{"compound": "CsKAg₂ZrS₄", "space_group": "P2", "system": "+1.2% biaxial strain in the (010) plane", "method": "HSE06", "calculated energy band gap [eV]": 2.86}